| crystal | space group | case | theory | remark | result |
|---|---|---|---|---|---|
| Ti2NbCuAl4 | No. 47 | - | HSE06 | - | calculated band gap 0.00 eV |
| ordered AgIn0.5Ga0.5O2 | No. 166 | m/n superlattice, m = 1, n = 1 | M06-HF | - | calculated band gap 9.50 eV |
| RbLi2BiBr3Cl3 | P1 | +1% biaxial strain in the (100) plane, other dimensions held | r2SCAN | - | calculated band gap 3.99 eV |
| ordered Ba0.5Ca0.5Te | No. 166 | - | HSE06 | - | cell volume per atom 37.8 Å3/atom |
| ordered AgBTe1.5Se0.5 | No. 5 | - | SevenNet-l3i5 (machine-learned potential) | doubtful: the cell and its end members may not have kept one structure | alloy formation enthalpy from the I-42d parent compounds AgBSe2 and AgBTe2 7.220 meV per atom |
| NaAgO2 | No. 15 | - | HSE06 | - | cell volume per atom 15.3 Å3/atom |
| Nb4W5 | P-3m1 | - | PET-OMat-S (machine-learned potential) | - | formation energy from the elements -0.03 eV atom⁻¹ |
| ordered Ga0.5Al0.5Se0.5S0.5 | No. 156 | - | PBEsol+D3(BJ) | - | bulk modulus B0 39 GPa |